First-principles data

YPt6Al (P4/mmm) / DFT (r2SCAN) / ε″ (interband, 3 eV) 16 / ε″ (interband, 5 eV) 9.1